At the HSEsol level, a neutral Hf interstitial in Hf3B2Bi (P63/mmc, hexagonal) (36-atom simulation cell) shows an electronic density of states near the Fermi level (within about 0.4 eV) of 0.333 states/eV per atom.

According to PET-OMat-S (machine-learned potential), a neutral Ni vacancy in UNi4Sn (F-43m, cubic) (24-atom host supercell, chemical potentials taken from the elemental phases) has a ΔE_f of 1.19 eV.

At the HSE06 level, a neutral S antisite on the Se site (next to 3 Pb and 3 Sn) in Pb3Sn2S3Se2 (Cm, monoclinic) (30-atom simulation cell) (remark: doubtful: the cells may differ in a second way, such as a distortion that only some of them made, so their differences needn't come from the stated change) shows a calculated largest gap near E_F of 0.465 eV and a calculated electronic gap between occupied and empty levels of 0.465 eV.

At the OFR2 level, Sc3Sn4Si (P-6, hexagonal) (remark: doubtful: it includes the strain energy of another functional's geometry) shows a heat of formation of -0.41 eV atom⁻¹.

According to r2SCAN+rVV10, the (11-20) IrCo2Ni surface (P-6m2, hexagonal) (slab thickness = 6.5 Å) (remark: doubtful: it includes the strain energy of another functional's geometry) has a surface energy of 2.84 J/m².

At the r2SCAN+D3(BJ) level, Te replacing S (site 1 of 3) in HfSn3S4Se4 (P1, triclinic) (substituted fraction x = 1/12) shows a unit-cell parameter a of 6.513 angstrom, a b of 7.244 angstrom, a c-axis length of 7.239 angstrom, an avg. dopant–NN distance (3 neighbors) of 2.882 angstrom and a per-atom volume change ΔV/V_0 of 2.093 %.

According to N12, SrCaAl2O5 (Cm, monoclinic) (remark: doubtful) has a hole eff. mass (directional harmonic avg.) of 1.421 m₀.

According to MGGAC, a neutral Pt interstitial in Pt3In4 (R-3m, rhombohedral) (28-atom simulation cell) has an electronic density of states near the Fermi level (within about 0.4 eV) of 0.401 states/eV per atom.